First-principles data

Calculations on the gas-phase dissociation GaMe(AsH3) → GaMe + AsH3 with PBE0-D3(BJ)//ωB97X-D3(BJ) (remark: not checked against measurements) yield a 0 K bond dissociation energy of 0.13 eV.
Calculations on the gas-phase dissociation SnMeBr2 → SnMeBr + Br with ωB97M-V//ωB97X-D3(BJ) (remark: not checked against measurements) yield a 0 K bond dissociation energy of 1.93 eV.
Calculations on the unimolecular decomposition of SO₂I₂(g) to SOI₂(g) and O(g) with r2SCAN-D4//ωB97X-D3(BJ) (remark: not checked against measurements) yield a 0 K bond dissociation energy of 4.07 eV.
With ωB97M-V//ωB97X-D3(BJ), we obtain for the gas-phase dissociation Al(CH2Ph)Cl2 → AlCl2 + CH2Ph (remark: not checked against measurements) a 0 K bond dissociation energy of 3.10 eV.